## fluorite CoSi2(110) with one adsorbed N atom per cell, 120 Å² surface cell
PBEsol + Boltzmann transport results
remark: the same calculation in r2SCAN missed its lab check on pure metals; the bare face reconstructs in this cell
diffuseness 1 - p of electron scattering (share of drift momentum lost, 0 if specular): 0.692
added resistivity times thickness per surface of a thick film (averaged over current directions): 11.73 μΩ cm nm
added resistivity times thickness per surface of a thick film (current along [1-10]): 12.56 μΩ cm nm
added resistivity times thickness per surface of a thick film (current along [001]): 10.91 μΩ cm nm
diffuse-scattering cross-section per defect: 46.6 Å²
rise in resistivity times thickness over the clean surface's, scaled to one defect per nm²: 7.91 μΩ cm nm

## Si-alloyed polar Pca2₁ Hf0.5Zr0.5O2 with Si on 6.25% of cation sites, (111) thin film under -1% biaxial strain, one quasirandom Hf15Zr15Si2O64 supercell
r2SCAN+rVV10 results
volume per cation site: 33.05 Å³
mean polar displacement of the anions from their fluorite sites: 0.223 Å
mean in-plane stress (positive if tensile): -3.0 GPa

## gaseous CHClBr, name: bromochloromethyl radical
binary-encounter-Bethe (BEB) theory on Hartree-Fock orbitals with an ωB97M-V threshold results
remark: not checked against measurements
peak total electron-impact ionization cross section: 9.16 Å²
electron energy at the peak of the ionization cross section: 68 eV

## amorphous indium gallium oxide with an atomic In:Ga ratio of 1:5, Ga atom (bonded to 4 O; to 5 O without the defect; 3.42 Å from the defect) at an O vacancy holding one H (charge +1; as H on metal; the missing O was bonded to 1 In and 3 Ga; nearest metals Ga at 2.0 Å, In at 2.3 Å, Ga at 2.4 Å, Ga at 2.9 Å and In at 3.6 Å)
DFT (r2SCAN) results
remark: such values missed their lab check; a learned potential made the glass
quadrupole coupling C_Q of ⁷¹Ga: -26.9 MHz
field-gradient asymmetry η: 0.29